First-principles data

V3B2 (Cmcm, #63)
functional: HSE06
remark: doubtful: it includes the strain energy of another functional's geometry
E_f: -0.5 eV atom⁻¹
observed: V3B2 (P4/mbm): formation enthalpy = -72.6 kcal/mol, or -0.63 eV/atom (298 K)

calcium metaniobate (CaNb2O6) (C2/m, #12), (010) slab, 7.6 Å thick
functional: r2SCAN+D3(BJ)-ATM
ionization potential: 6.9 eV

Ga4AlN2P3 (R3m, #160), (11-20) slab, 3.6 Å thick
functional: HSE12s
remark: doubtful: this k-mesh is coarse for a metal
ionization potential: 6.4 eV

KLiPdCl6 (P312, #149)
functional: PBEsol
volume: 26 Å³ per atom

ordered Hf2Sn0.5Ge0.5 (P4/mcc, #124)
functional: optPBE-vdW
DOS near E_F (about ±0.4 eV): 0.492 states/eV per atom

indium monobismuthide (InBi) (Cmce, #64)
functional: r2SCAN
DOS near E_F (about ±0.4 eV): 0.541 states/eV per atom

W2As3 (C2/m, #12), zinc substituting for tungsten (8-fold site), sublattice concentration 1/12
functional: r2SCAN
substitution energy E_sub: 1.5 eV

MgIrP (Pnma, #62), (100) slab, 9.5 Å thick
functional: MGGAC
DOS near E_F (about ±0.2 eV): 0.352 states/eV per atom